With scalar-relativistic LDA, we obtain for the isolated neutral Fe–Co diatomic system (lowest electronic state found, head-on collision, by centre-of-mass energy) (remark: not checked against measurements) a minimum interatomic separation R_min in a collision at 1000 eV of 0.516 Å and a minimum interatomic separation R_min in a collision at 3000 eV of 0.3641 Å.
With scalar-relativistic MP2, we obtain for an isolated pair of neutral V and Fe atoms (lowest electronic state found, head-on collision, by centre-of-mass energy) (remark: not checked against measurements; less sure, as one determinant describes the pair poorly; far from CCSD(T), as second order isn't enough) a minimum interatomic separation R_min in a collision at 1 eV of 1.328 Å and a minimum interatomic separation R_min in a collision at 3 eV of 1.310 Å.
With scalar-relativistic CCSD(T), we obtain for the isolated neutral Ge–Au diatomic system (lowest electronic state found, head-on collision, by centre-of-mass energy) (remark: not checked against measurements) a minimum interatomic separation R_min in a collision at 1 eV of 1.823 Å, a minimum interatomic separation R_min in a collision at 3 eV of 1.746 Å, a minimum interatomic separation R_min in a collision at 10 eV of 1.595 Å, a minimum interatomic separation R_min in a collision at 30 eV of 1.399 Å, a minimum interatomic separation R_min in a collision at 100 eV of 1.153 Å and a minimum interatomic separation R_min in a collision at 300 eV of 0.919 Å.
Calculations on the isolated neutral Br–Hf diatomic system (lowest electronic state found, head-on collision, by centre-of-mass energy) with scalar-relativistic PBE0 (remark: not checked against measurements; lacks spin-orbit coupling, which matters here) yield a minimum interatomic separation R_min in a collision at 1 eV of 1.857 Å, a minimum interatomic separation R_min in a collision at 3 eV of 1.793 Å, a minimum interatomic separation R_min in a collision at 10 eV of 1.647 Å, a minimum interatomic separation R_min in a collision at 30 eV of 1.440 Å and a minimum interatomic separation R_min in a collision at 100 eV of 1.162 Å.
With scalar-relativistic MP2, we obtain for the isolated neutral Se–Mo diatomic system (lowest electronic state found, head-on collision, by centre-of-mass energy) (remark: not checked against measurements) a minimum interatomic separation R_min in a collision at 3000 eV of 0.4517 Å.
With scalar-relativistic LDA, we obtain for the isolated neutral Ge–La diatomic system (lowest electronic state found, head-on collision, by centre-of-mass energy) (remark: not checked against measurements) a minimum interatomic separation R_min in a collision at 1 eV of 1.904 Å, a minimum interatomic separation R_min in a collision at 3 eV of 1.829 Å, a minimum interatomic separation R_min in a collision at 10 eV of 1.667 Å, a minimum interatomic separation R_min in a collision at 30 eV of 1.451 Å, a minimum interatomic separation R_min in a collision at 100 eV of 1.164 Å and a minimum interatomic separation R_min in a collision at 300 eV of 0.905 Å.
With scalar-relativistic CCSD(T), we obtain for the isolated neutral Li–Re diatomic system (lowest electronic state found, head-on collision, by centre-of-mass energy) (remark: not checked against measurements) a minimum interatomic separation R_min in a collision at 300 eV of 0.534 Å, a minimum interatomic separation R_min in a collision at 1000 eV of 0.350 Å and a minimum interatomic separation R_min in a collision at 3000 eV of 0.2197 Å.
Calculations on the isolated neutral N–Ti diatomic system (lowest electronic state found, head-on collision, by centre-of-mass energy) with scalar-relativistic r²SCAN (remark: not checked against measurements) yield a minimum interatomic separation R_min in a collision at 300 eV of 0.542 Å, a minimum interatomic separation R_min in a collision at 1000 eV of 0.3445 Å and a minimum interatomic separation R_min in a collision at 3000 eV of 0.2117 Å.
With scalar-relativistic LDA, we obtain for an isolated pair of neutral Se and I atoms (lowest electronic state found, head-on collision, by centre-of-mass energy) (remark: not checked against measurements) a minimum interatomic separation R_min in a collision at 1 eV of 1.909 Å, a minimum interatomic separation R_min in a collision at 3 eV of 1.839 Å, a minimum interatomic separation R_min in a collision at 10 eV of 1.684 Å, a minimum interatomic separation R_min in a collision at 30 eV of 1.470 Å, a minimum interatomic separation R_min in a collision at 100 eV of 1.182 Å and a minimum interatomic separation R_min in a collision at 300 eV of 0.921 Å.
With scalar-relativistic MP2, we obtain for the isolated neutral Na–Hf diatomic system (lowest electronic state found, head-on collision, by centre-of-mass energy) (remark: not checked against measurements; lacks spin-orbit coupling, which matters here) a minimum interatomic separation R_min in a collision at 3 eV of 2.008 Å, a minimum interatomic separation R_min in a collision at 10 eV of 1.584 Å, a minimum interatomic separation R_min in a collision at 30 eV of 1.285 Å and a minimum interatomic separation R_min in a collision at 100 eV of 0.977 Å.
With scalar-relativistic CCSD(T), we obtain for the isolated neutral H–Ba diatomic system (lowest electronic state found, head-on collision, by centre-of-mass energy) (remark: not checked against measurements; less sure, as one determinant describes the pair poorly) a minimum interatomic separation R_min in a collision at 1000 eV of 0.2158 Å.
Calculations on the isolated neutral Ge–Br diatomic system (lowest electronic state found, head-on collision, by centre-of-mass energy) with scalar-relativistic Hartree-Fock (remark: not checked against measurements) yield a minimum interatomic separation R_min in a collision at 1 eV of 1.832 Å, a minimum interatomic separation R_min in a collision at 3 eV of 1.745 Å, a minimum interatomic separation R_min in a collision at 10 eV of 1.569 Å, a minimum interatomic separation R_min in a collision at 30 eV of 1.344 Å, a minimum interatomic separation R_min in a collision at 100 eV of 1.057 Å and a minimum interatomic separation R_min in a collision at 300 eV of 0.818 Å.
With scalar-relativistic MP2, we obtain for the isolated neutral H–Mg diatomic system (lowest electronic state found, head-on collision, by centre-of-mass energy) (remark: not checked against measurements) a minimum interatomic separation R_min in a collision at 1000 eV of 0.0998 Å.
With scalar-relativistic Hartree-Fock, we obtain for a homonuclear pair of neutral tin atoms in isolation (lowest electronic state found, head-on collision, by centre-of-mass energy) (remark: not checked against measurements) a minimum interatomic separation R_min in a collision at 1000 eV of 0.731 Å and a minimum interatomic separation R_min in a collision at 3000 eV of 0.528 Å.
Calculations on the isolated neutral S–Xe diatomic system (lowest electronic state found, head-on collision, by centre-of-mass energy) with scalar-relativistic LDA (remark: not checked against measurements) yield a minimum interatomic separation R_min in a collision at 1 eV of 2.014 Å, a minimum interatomic separation R_min in a collision at 3 eV of 1.871 Å, a minimum interatomic separation R_min in a collision at 10 eV of 1.657 Å, a minimum interatomic separation R_min in a collision at 30 eV of 1.422 Å, a minimum interatomic separation R_min in a collision at 100 eV of 1.127 Å and a minimum interatomic separation R_min in a collision at 300 eV of 0.839 Å.
With scalar-relativistic MP2, we obtain for an isolated pair of neutral Si and Tc atoms (lowest electronic state found, head-on collision, by centre-of-mass energy) (remark: not checked against measurements) a minimum interatomic separation R_min in a collision at 1 eV of 1.657 Å, a minimum interatomic separation R_min in a collision at 3 eV of 1.591 Å, a minimum interatomic separation R_min in a collision at 10 eV of 1.445 Å, a minimum interatomic separation R_min in a collision at 30 eV of 1.247 Å, a minimum interatomic separation R_min in a collision at 100 eV of 1.000 Å and a minimum interatomic separation R_min in a collision at 300 eV of 0.761 Å.
With scalar-relativistic MP2, we obtain for an isolated pair of neutral Na and Si atoms (lowest electronic state found, head-on collision, by centre-of-mass energy) (remark: not checked against measurements) a minimum interatomic separation R_min in a collision at 1 eV of 1.903 Å, a minimum interatomic separation R_min in a collision at 3 eV of 1.725 Å, a minimum interatomic separation R_min in a collision at 10 eV of 1.392 Å, a minimum interatomic separation R_min in a collision at 30 eV of 1.061 Å, a minimum interatomic separation R_min in a collision at 100 eV of 0.789 Å and a minimum interatomic separation R_min in a collision at 300 eV of 0.581 Å.
Calculations on the isolated neutral K–Ni diatomic system (lowest electronic state found, head-on collision, by centre-of-mass energy) with scalar-relativistic r²SCAN (remark: not checked against measurements) yield a minimum interatomic separation R_min in a collision at 1 eV of 1.733 Å, a minimum interatomic separation R_min in a collision at 3 eV of 1.569 Å, a minimum interatomic separation R_min in a collision at 10 eV of 1.366 Å, a minimum interatomic separation R_min in a collision at 30 eV of 1.155 Å, a minimum interatomic separation R_min in a collision at 100 eV of 0.904 Å and a minimum interatomic separation R_min in a collision at 300 eV of 0.696 Å.
With scalar-relativistic r²SCAN, we obtain for the isolated neutral N–Al diatomic system (lowest electronic state found, head-on collision, by centre-of-mass energy) (remark: not checked against measurements) a minimum interatomic separation R_min in a collision at 1000 eV of 0.2973 Å and a minimum interatomic separation R_min in a collision at 3000 eV of 0.1675 Å.
Calculations on the isolated neutral Cr–I diatomic system (lowest electronic state found, head-on collision, by centre-of-mass energy) with scalar-relativistic ωB97M-V (remark: not checked against measurements) yield a minimum interatomic separation R_min in a collision at 1000 eV of 0.617 Å and a minimum interatomic separation R_min in a collision at 3000 eV of 0.438 Å.
With scalar-relativistic Hartree-Fock, we obtain for the isolated neutral Ca–Pt diatomic system (lowest electronic state found, head-on collision, by centre-of-mass energy) (remark: not checked against measurements; lacks spin-orbit coupling, which matters here) a minimum interatomic separation R_min in a collision at 3 eV of 1.838 Å, a minimum interatomic separation R_min in a collision at 10 eV of 1.594 Å, a minimum interatomic separation R_min in a collision at 30 eV of 1.356 Å and a minimum interatomic separation R_min in a collision at 100 eV of 1.088 Å.
With scalar-relativistic CCSD(T), we obtain for the isolated neutral V–As diatomic system (lowest electronic state found, head-on collision, by centre-of-mass energy) (remark: not checked against measurements) a minimum interatomic separation R_min in a collision at 1000 eV of 0.537 Å and a minimum interatomic separation R_min in a collision at 3000 eV of 0.3778 Å.
Calculations on the isolated neutral Tc–Lu diatomic system (lowest electronic state found, head-on collision, by centre-of-mass energy) with scalar-relativistic r²SCAN (remark: not checked against measurements; r2SCAN's free Tc atom has a configuration that isn't the lowest in CCSD(T)) yield a minimum interatomic separation R_min in a collision at 1 eV of 1.757 Å, a minimum interatomic separation R_min in a collision at 3 eV of 1.686 Å, a minimum interatomic separation R_min in a collision at 10 eV of 1.543 Å, a minimum interatomic separation R_min in a collision at 30 eV of 1.363 Å and a minimum interatomic separation R_min in a collision at 100 eV of 1.137 Å.
Calculations on an isolated pair of neutral Co and Ba atoms (lowest electronic state found, head-on collision, by centre-of-mass energy) with scalar-relativistic MP2 (remark: not checked against measurements; far from CCSD(T), as second order isn't enough) yield a minimum interatomic separation R_min in a collision at 3 eV of 1.577 Å, a minimum interatomic separation R_min in a collision at 10 eV of 1.470 Å and a minimum interatomic separation R_min in a collision at 30 eV of 1.303 Å.